Mo3Si (space group Pm-3n), N at a vacancy trap on the Si sublattice, N coordinated by 4 Mo, one Mo_Si antisite, vacancy formation included, N from NH3 releasing H2, removed Si referenced to elemental Si / PBEsol on rescaled r2SCAN geometries (remark: not checked against measurements) / solution energy (without zero-point energy): 5.10 eV / solution energy (with zero-point energy from r2SCAN): 4.69 eV
pristine Cu(100), ordered monolayer of the phosphonic acid C12H24F3O3P (R-PO(OH)2 → RPO3H* + ½ H2, R = 12,12,12-trifluorododecyl), 4.51 molecules/nm², 2 per cell / rev-vdW-DF2 (remark: this kind of calculation missed its lab check) / monolayer thickness (from the uncoated surface's top atom to the molecules', not counting H): 16.2 Å
4H-SiC (space group P63mc), Ti on C's site, 4H polytype, hexagonal (h) C site, charge +1, 1 unpaired electron, Ti relaxed off the site, like an interstitial beside a vacancy / HSE06 (partly with r2SCAN force constants) + T-matrix (remark: not checked against measurements; the defect's scattering is probably a little low; a charged defect's resonance can depend on the cell's size; leaves out scattering by the defect's spin or reorientation; from a small supercell, whose images affect the defect strongly) / lowest resonant phonon-scattering frequency (sharp or broad, from the scattering phase shifts): 5.2 THz
gas-phase ligand-exchange reaction Sc(CH3)2Br + Al(CH3)3 → Sc(CH3)3 + Al(CH3)2Br / collision-limit rate theory on PW6B95-D3(BJ)//ωB97X-D3(BJ) (remark: not checked against measurements; no saddle was found, and the real rate may be far lower; the pair may be trapped as a complex) / log10 of an upper bound on the rate constant in cm³ molecule⁻¹ s⁻¹ (100 °C, high-pressure limit): -18.6 / log10 of an upper bound on the rate constant in cm³ molecule⁻¹ s⁻¹ (200 °C, high-pressure limit): -16.5 / log10 of an upper bound on the rate constant in cm³ molecule⁻¹ s⁻¹ (300 °C, high-pressure limit): -15.1 / log10 of an upper bound on the rate constant in cm³ molecule⁻¹ s⁻¹ (400 °C, high-pressure limit): -14.0
Pt2Si (space group I4/mmm), unsupported 1.83-nm-thick nanosheet with (112) faces, made, 9-atomic-layer film with current flowing along [11-1] at 300 K / PBEsol + non-self-consistent spin-orbit coupling on rescaled r2SCAN geometries (remark: not checked against measurements) / ballistic conductance per width: 11.7 G₀/nm / ballistic conductance per cross-sectional area: 0.495 ×10¹⁵ S/m² / ratio to the bulk's ballistic conductance per area: 0.654 / ratio to the bulk's conductivity (at the same constant relaxation time): 0.426
SiClF3* → SiClF2* + F* on Si-terminated HfSi(210) (b < c < a) / optB88-vdW//rev-vdW-DF2 (remark: the same calculation in rev-vdW-DF2 missed its lab check; DFT didn't follow the whole path) / activation barrier from the adsorbed reactant: 0.28 eV / energy of the transition state relative to the gas-phase reactant: -0.25 eV
clean Si0.5Ge0.5(100)-p(2×2) with buckled dimers, O atom (in C5MoO5; bonded to C; one of 5 alike) of reacted Mo(CO)6 (split into C5MoO5 (on Ge and Si) and CO (on Si)), 0.82 nm⁻² coverage / r2SCAN on r2SCAN+rVV10 geometries (remark: one random arrangement of the alloy; other products may be lower) / Bader charge of O (ground state): -1.17 e / range of the initial-state O 1s shifts over the like atoms (highest less lowest): 0.22 eV
B3-type ZnO:Y with cation-site occupancies of 8.33% Y and 4.17% compensating vacancies, zero stress, one Zn42Y4O48 special quasirandom structure (SQS) / HSE06 on r2SCAN+rVV10 geometries (remark: not checked against measurements) / energy relative to the wurtzite phase: 17.9 meV per formula unit